* (101)-oriented α-cristobalite SiO2 with a single-silanol surface concentration of 4.9 × 10¹⁴ cm⁻², C atom (in C16H41N4Nb; bonded to 2 H, N and C; C-N 1.50 Å, C-C 1.51 Å) of reacted Nb(NtBu)(NEt2)3 (turned into C16H41N4Nb (with H2 from the slab, on O)), coverage = 0.61/nm2: r2SCAN on r2SCAN+rVV10 geometries (remark: other products may be lower) Bader charge on C in the ground state 0.32 e, net Bader charge of the core-ionized carbon atom, core-hole charge included -0.80 e, Bader electron gain ΔN of the adsorbate in response to core ionization (overestimates the transferred charge) 0.08